GdCoPbSi2 (space group C2); HISS; total magnetic moment per atom 1.35 Bohr magnetons per atom